Computed values

Al₂Cu₂S₃Se (space group C2, #5); HSE06; calculated smallest direct gap 2.86 eV
C₅ScTa₅ (space group C2/m, #12); r2SCAN; formation enthalpy -0.7 eV per atom